- ordered ZnS0.5Se0.5 (P-4m2, #115), -1% biaxial strain in the (001) plane: CHGNet 0.3.0 (machine-learned potential) ΔE vs. the undeformed cell 0.851 meV/atom, mean in-plane normal stress in the tension-positive convention -0.560 GPa
- Ag5CuIn2 (Pmm2, #25), +3.6% shear strain between [100] and [001]: SevenNet-0 (machine-learned potential) ΔE vs. the undeformed cell 0.730 meV/atom, tangential stress 0.363 GPa
- α-berlinite (aluminium phosphate), +1% biaxial strain in the (0001) plane: PET-MAD-S 1.6+D3(BJ) (machine-learned potential) ΔE vs. the undeformed cell 0.554 meV/atom, mean in-plane normal stress in the tension-positive convention 0.694 GPa
- cubic sodium thiophosphate, +4.5% uniaxial strain along [111]: PET-MAD-S 1.6+D3(BJ) (machine-learned potential) ΔE vs. the undeformed cell 0.858 meV/atom, uniaxial normal stress (compression negative) 0.332 GPa